Calculated properties

Compound, Symmetry, System, Method, IP [eV], expt.
tetragonal BiOBr, "P4/nmm, tetragonal", "isolated sheet, 2L", mTASK, 7.62, "BiOBr (P4/nmm): ionisation energy 5.94 eV (as-prepared powder, UPS)"
Hf3Lu4O12, "P-1, triclinic", "(110) surface, 7.8 Å thin film", SG4, 5.80, -